We ran DFT (r2SCAN) on the (20-1) surface of Pt2Ga2O7 [C2/m] and found that its IP is 5.22 eV.